First-principles data

Crystal  Symmetry  Functional  C44 [GPa]  C55 [GPa]  C66 [GPa]  C15 [GPa]  C25 [GPa]  C35 [GPa]
Rh4Sn3Ge  Pm  r2SCAN meta-GGA  39.7  81.5  98.5  -4.4  -1.6  3.4